Calculated properties

Within r2SCAN ΔSCF on r2SCAN+rVV10 geometries, a surface Al atom (bonded to F and 4 O, and to P of the adsorbate; 1.8 Å below the adsorbate-free surface's top heavy atom) beside intact adsorbed PH3 on amorphous Al2O3 with 7.2 F per nm² (coverage 0.90 per nm²) (remark: its lab check passed, but had no case like this; one small patch, and a learned potential made the glass; the surface is metastable, as it has a lower form) is found to have an Al 2p3/2 CLS relative to the substrate component of 0.54 eV, an initial-state contribution to the substrate-referenced aluminum 2p3/2 binding-energy shift of 0.57 eV and a screening component of the substrate-referenced aluminum 2p3/2 binding-energy shift of -0.03 eV.